DFT results

With PBEsol, we obtain for BrClTl2 in P4/mmm an orientationally averaged effective hole mass (harmonic average) of 0.339 m0, a shear modulus (VRH average) of 7.47 GPa, a Young's modulus (Voigt–Reuss–Hill average) of 20.15 GPa, a second-order elastic constant C11 of 32.38 GPa and a second-order elastic constant C12 of 25.97 GPa.

Calculations on Si in Cmcm with SCC-DFTB (tight binding) (remark: doubtful: the k-mesh, or the interpolation on it, may be too coarse) yield a DOS near EF (about ±0.4 eV) of 0.462 states/eV per atom.

With PBEsol, we obtain for an ultrathin sheet of ClNZr (+0.75% uniaxial strain in its plane, at right angles to a shortest lattice vector) an electron affinity (EA) of 4.76 eV.

With MACE-MPA-0 (machine-learned potential), we obtain for AlCaLaO4 in I4mm a second-order elastic constant C44 of 100.4 GPa, an isotropic Poisson ratio (VRH) of 0.266, a polycrystalline P-wave velocity of 7.281 km/s, a vt (polycrystal) of 4.108 km/s and a Debye temperature from elastic constants of 589.5 K.

Calculations on kesterite Cu2Se4SnZn in I-4 (+1% biaxial strain in the (100) plane) with PBEsol yield a strain-induced change in total energy of 0.880 meV per atom and a mean in-plane stress (negative in compression) of 0.673 GPa.

Calculations on N2TiZr in P4/mmm with PBE (remark: without LO-TO splitting) yield a highest Γ-point phonon frequency of 550 cm^-1.

Calculations on AlCdGaSe4 in I-4 with SevenNet-0 (machine-learned potential) yield a lowest zone-center optical phonon frequency (negative if imaginary) of 58.21 cm^-1.

Calculations on CsSb2 in Fd-3m with PET-OMAD-S (machine-learned potential) yield a ΔEf of -0.33 eV atom⁻¹.

Calculations on GaNi2PTi2 in R3m with PBE (remark: without LO-TO splitting) yield a highest Γ-point phonon frequency of 313 cm^-1.

Calculations on Ag3LiO2 in Ibam (+1.12% shear strain between [010] and [001]) with PBEsol yield an orientationally averaged effective hole mass (harmonic average) of 0.488 m0, a strain-induced change in total energy of 0.136 meV per atom and a shear stress τ of 0.285 GPa.

Calculations on GeN8Si4Sn in Pm (-2% biaxial strain in the (001) plane) with PBE0@PBE yield a calculated bandgap energy of 4.83 eV.

Calculations on Sn2Pb2Se3Te in P4/mmm with SevenNet-0 (machine-learned potential) yield a ΔEf of -0.45 eV atom⁻¹.